DFT results

Compound & System & Method & Remark & Fermi level above the amorphous Si$_3$N$_4$ VBM at which charge states +1 and 0 have equal formation energy [eV] \\
\hline
interstitial O near the interface of SiO2 on Si3N4 & 2.9 Å into the amorphous Si3N4 from interface 1, bonded to 2 Si at charge +1, bonded to 2 Si at charge -2 & TASK & one site in one model; one charge is only metastable; the glass itself may hold the carrier; includes a wider rearrangement of the stack; the same calculation in HSE06 missed its lab check & -0.09 \\